DFT results

compound, space group, case, method, remark, result
α-quartz silica, P3_221, "Sn substituting for Si, charge -1, spin 1/2, about C1 symmetry, nucleus: O with 2 Si at 1.60 to 1.64 Å, 3.31 Å from the atom with the most spin", r²SCAN on HSE06 geometries, "a lower, rearranged state exists; in a test radical the isotropic part was over 25% off the all-electron value", isotropic part of the ¹⁷O hyperfine tensor -18.2 MHz; ¹⁷O anisotropic hfi parameter (A∥ − a)/2 -1.49 MHz
hexagonal boron nitride, -, "O substituting for N, at the measured lattice, charge 0, spin 1/2, about Cs symmetry, nucleus: O with 3 B at 1.44 to 1.61 Å, part of the defect, 1.61 Å from the atom with the most spin", hybrid DFT (HSE06), -, isotropic part of the ¹⁷O hyperfine tensor -77.9 MHz; ¹⁷O anisotropic hfi parameter (A∥ − a)/2 -5.63 MHz; quadrupolar coupling constant χ of oxygen-17 5.03 MHz; EFG asymmetry (Vxx − Vyy)/Vzz 0.51; site spin magnetisation (Voronoi-cell integration) 0.056 electrons; l = 0 projected spin population in the atom's PAW sphere 0.008 electrons
monoclinic hafnium oxide, P2_1/c, "pair made of C substituting for O and C substituting for O, charge +1, spin 1/2, on the O site with 3 Hf at a mean 2.08 Å and the O site with 3 Hf at a mean 2.08 Å, about C1 symmetry, nucleus: O with 4 Hf at 2.10 to 2.29 Å, 3.63 Å from the atom with the most spin", hybrid DFT (HSE06), -, isotropic part of the ¹⁷O hyperfine tensor -4.88 MHz; ¹⁷O anisotropic hfi parameter (A∥ − a)/2 -1.87 MHz; quadrupolar coupling constant χ of oxygen-17 0.74 MHz; EFG asymmetry (Vxx − Vyy)/Vzz 0.67; site spin magnetisation (Voronoi-cell integration) 0.016 electrons; l = 0 projected spin population in the atom's PAW sphere 0.001 electrons
α-Al2O3, R-3c, "vacancy of Al, charge +2, spin 3/2, about C1 symmetry, nucleus: O with 4 Al at 1.88 to 2.04 Å, 5.12 Å from the atom with the most spin", r²SCAN on HSE06 geometries, "a lower, rearranged state exists; the state is in doubt; in a test radical the isotropic part was over 25% off the all-electron value", isotropic part of the ¹⁷O hyperfine tensor -11.7 MHz; ¹⁷O anisotropic hfi parameter (A∥ − a)/2 -11.1 MHz